compound & symmetry & system & functional & mean lattice parameter ⟨a⟩ (host-cell basis) [Å] \\
\hline
indium phosphide & F4̄3m, cubic & ordered alloy with Be on 1 of 8 In sites, neutral In₇BeP₈ supercell, space group F4̄3m & r2SCAN & 5.789 \\
tungsten & Im3̄m, cubic & ordered alloy with Mg on 1 of 16 W sites, charge-neutral W₁₅Mg cell with Pm-3m symmetry & RPBE & 3.197 \\